First-principles data

At the r²SCAN+rVV10 level, NH₃ on pristine TiN(111) with an outermost Ti layer (1.08 intact molecules per nm²) (remark: the slab's magnetism is unchecked; the slab's magnetism is probably much exaggerated) shows a shortest bond from adsorbate N to surface Ti of 2.25 Å and a largest N-H bond length change, adsorbed minus free molecule of 0.004 Å.